First-principles data

CaGaH5 (P21) by rVV10 (remark: doubtful: it includes the strain energy of another functional's geometry) => E_f -0.24 eV/atom
Ag3V (Pm-3m, No. 221) by SevenNet-l3i5 (machine-learned potential) => Hill-averaged shear modulus GH 33.06 GPa, VRH-averaged elastic modulus E 88.58 GPa, C11 115.8 GPa, C12 80.37 GPa, C44 50.14 GPa, νH 0.340